Calculated properties

Within HSE06@PBE, scheelite-type calcium molybdate (001) (space group I41/a) (8.5 Å film) is found to have an electron affinity of 3.34 eV.
RbCuO2 (100) (space group Cmcm) (7.3 Å film) was studied in HSE06, where its theoretical band gap equals 2.35 eV.
Measurements on undoped SiO2 (quartz, P3121) find a band gap of 9.3 eV (single crystal, 298 K, indirect). Ge replacing Si (site 2 of 2) in SiO2 (silica) (space group Cc) (1 in 16) was studied in HISS, where its theoretical widest gap near the Fermi level equals 8.220 eV and its theoretical gap between filled and empty levels equals 8.220 eV.
Within LDA, Ga replacing B (10-fold site) in Mo5B3 (space group Fmmm) (1 in 12) (remark: doubtful: it includes the strain energy of another functional's geometry) is found to have a substitution energy of 0.64 eV.